* initially unmodified, bare monoclinic HfO2(-111) in which 0.8 O per square nanometre have each given way to 2 F, 1.31 nm² slab cell: rev-vdW-DF2//r²SCAN+rVV10 shift of the vacuum level from the unmodified surface (against the potential deep in the slab) 0.05 eV
* Si(111), with one H on each top Si atom, after adsorbing 5.2 HF per nm², 1.15 nm² cell: HSE06//r²SCAN+rVV10 (remark: a rebuilt layer, which a real surface needn't reach; r2SCAN+rVV10 missed its lab check on level shifts) shift of the vacuum level from the unmodified surface (against the potential deep in the slab) 0.87 eV
* fluorinated α-Al2O3(0001) [15.3 bridging F nm⁻², 1.5 O nm⁻² → 2 F each], 1.37 nm² slab cell: RPBE//r²SCAN+rVV10 (remark: a rebuilt layer, which a real surface needn't reach) shift of the vacuum level from the unmodified surface (against the potential deep in the slab) 0.94 eV
* silanol-terminated alpha-cristobalite SiO2 (101) surface (4.9 single OH/nm²) after a HCl uptake of 2.5 molecules/nm², 1.63 nm² slab cell: rev-vdW-DF2//r²SCAN+rVV10 shift of the vacuum level from the unmodified surface (against the potential deep in the slab) 0.74 eV
* AlN(10-10), with one OH on each top Al and one H on each top N, after adsorbing 2.2 HCl per nm², 0.93 nm² slab cell: rev-vdW-DF2//r²SCAN+rVV10 (remark: a rebuilt layer, which a real surface needn't reach; the starting surface has a lower form) shift of the vacuum level from the unmodified surface (against the potential deep in the slab) 1.49 eV